DFT results

Calculations on Ge on Y's site next to a vacancy of Y in cubic Y2O3 (space group Ia-3) (charge -1, spin 1/2, on the Y site with 6 O at a mean 2.28 Å and the Y site with 6 O at a mean 2.28 Å, about C1 symmetry, nucleus: Y with 6 O at 2.20 to 2.50 Å, 2.22 Å from the atom with the most spin) with PBEsol on HSE06 geometries (remark: this charge is never the stable one) yield a ∫(ρ↑ − ρ↓) dV over the atom's Voronoi cell of -0.009 electrons.